Computed values

| formula | case | theory | remark | result |
|---|---|---|---|---|
| bare Mo(110) | reaction [C4H11O3Si]H* + MoCl5 → [C4H11O3Si]MoCl4* + HCl at a full inhibitor layer of butyltrihydroxysilane (bound by Si(nBu)(OH)3 → SiC4H11O3* + ½ H2; 5.2 per nm²), 1.54 nm² cell, gas at 10 Pa | transition-state theory on optB88-vdW//r2SCAN+rVV10 | not checked against measurements; an unconfirmed saddle; each molecule is taken to wait as the bound ion; the adsorbed precursor is ionized, so this holds only at about one per cell; the reference layer relaxed to a lower form; with estimated vibrations | Arrhenius activation energy of the reaction from the adsorbed state (400 °C) 1.56 eV; log10 of the rate constant of the reaction from the adsorbed state in s⁻¹ (400 °C) 0.3 |
| TiN(111) capped with a complete F layer in place of the next N layer | (cyclopentadienyl)tris(dimethylamido)hafnium adsorbed, in-plane cell area 0.93 nm², pressure of the gas 10 Pa | transition-state theory on optB88-vdW//r2SCAN+rVV10 | not checked against measurements | log10 of the equilibrium fractional coverage by the intact molecule, ignoring reactions (250 °C) -6.8 |
| clean (110) surface of tungsten | reaction HfCl4 → HfCl3* + Cl* at a full inhibitor layer of aniline (bound by aniline → C6H6N* + ½ H2; 2.7 per nm²), in-plane cell area 1.48 nm², pressure of the gas 10 Pa | transition-state theory on optB88-vdW//r2SCAN+rVV10 | not checked against measurements; from a constrained structure, not a true saddle; the product can fall back, so it assumes a further step that takes 1 s; the top may be a constrained point on the way into the layer; with estimated vibrations | log10 of the net rate per site in s⁻¹, ignoring competing reactions (150 °C) -2.6; log10 of the net rate per site in s⁻¹, ignoring competing reactions (250 °C) -4.8; log10 of the net rate per site in s⁻¹, ignoring competing reactions (350 °C) -6.2 |
| amorphous SiO2 with 4.1 OH per nm² | bis(ethylcyclopentadienyl)ruthenium adsorbed on a full inhibitor layer of (tert-butyl)(dimethylamino)dimethylsilane (bound by SiMe2(tBu)(NMe2) + H* → SiC6H15* + C2H7N; 2.1 per nm²), 1.45 nm² cell | r2SCAN+rVV10 | one patch of a glass that a learned potential made; the slab has a lower form | shortest distance from the molecule's H to the surface's O 2.53 Å; height of the precursor's Ru above the undisturbed layer's top heavy atom 0.5 Å; net Bader charge of the adsorbed molecule 0.00 e |